| Formula | System | Theory | Remark | Result |
|---|---|---|---|---|
| native oxide of tungsten, modeled as amorphous WO3 with 4.1 OH per nm² | ethanol adsorbed, 1.46 nm² supercell | transition-state theory on r2SCAN+rVV10 | not checked against measurements; one patch of a glass that a learned potential made | Arrhenius activation energy of molecular desorption at 250 °C 0.90 eV; log10(A_des / s⁻¹) for molecular desorption at 250 °C 17.9; log10 of the rate coefficient for molecular desorption in s⁻¹ at 150 °C 7.2; log10 of the rate coefficient for molecular desorption in s⁻¹ at 250 °C 9.2; log10 of the rate coefficient for molecular desorption in s⁻¹ at 350 °C 10.6; log10 of the rate coefficient for molecular desorption in s⁻¹ at 450 °C 11.6 |
| first transition state in the aqueous cleavage of the Si-C bond of Si(OH)3-CH3 (a cluster model of a low-k organosilicate) by NH2O⁻ | 3 further explicit waters, etchant at 1 mol/L, associative path; at this point: Si-O forms | ωB97M-V/SMD//B3LYP-D4 | - | Si(central)–C(leaving) Wiberg index 0.78; q_IAO(central Si) 1.79 e; IAO partial charge of the leaving carbon atom -0.93 e; Wiberg bond index of the forming Si–O bond 0.22 |
| BF2 adsorbate on Pt(111) | - | optB88-vdW//rev-vdW-DF2 | the same calculation in rev-vdW-DF2 missed its lab check | ΔEf (vs. HF(g), BH3(g), H2(g)) -3.92 eV |
| the aqueous cleavage of the Hf-O bond of Hf(OH)3-OY(OH)2(H2O) (a cluster model of doped or mixed HfO2) by acid hydrolysis with H3O⁺ | 3 further explicit waters, etchant at 1 mol/L, hydrolysis | PBE0-D3(BJ)/SMD//B3LYP-D4 | this method missed its lab check; a structure keeps a stray imaginary mode; includes the metal's uptake of water; the metal may hold too few waters; forms with a further bridge, which can be much lower, were left out | relative free energy of the product complex (PC) at 25 °C, with the sum of the isolated reactants set to zero -107.6 kJ/mol |
| non-polar orthorhombic (Pbcn) HfO2 with Y on 6.25% of the cation sites, compensating vacancies on 1.56% of the O sites and uncompensated vacancies on 1.56% of the O sites | stress-free, one quasi-random Hf30Y2O62 cell | r2SCAN+rVV10 | not checked against measurements; an electronic state is unsure | E − E_Pca2_1 89.1 meV per formula unit |
| zinc blende GaN with Gd on 25% of the cation sites | stress-free, one quasi-random Ga36Gd12N48 cell | r2SCAN | not checked against measurements | a-axis lattice constant 4.702 Å |
| amorphous 2:1:1 indium-gallium-zinc oxide | O atom (bonded to 3 In and 1 Ga; 2.91 Å from the defect) at interstitial H (charge -1; as a hydroxyl; nearest metals Ga at 2.4 Å, Ga at 2.7 Å, In at 2.7 Å, Ga at 2.8 Å and Ga at 3.1 Å) | r2SCAN | such values missed their lab check; a learned potential made the glass; the structure isn't a minimum in HSE06; it may ionize in a larger cell; metals trap two of the electrons, and in HSE06 such forms are almost never as stable as charge +1 | oxygen-17 quadrupolar coupling C_Q 2.52 MHz; EFG tensor asymmetry 0.88 |
| reaction SiN(CH3)2* → N(CH3)2* + Si* on Si-terminated PtSi(011) (axes b < a < c) | - | optB88-vdW//rev-vdW-DF2 | the same calculation in rev-vdW-DF2 missed its lab check | activation energy from the adsorbed reactant 0.19 eV |